crystal & space group & system & theory & E_vac − E_VBM [eV] \\
\hline
(11-20) Cs6O2ICl surface & P-6m2, #187 & slab thickness = 12.2 Å & GGA-PBE & 2.2 \\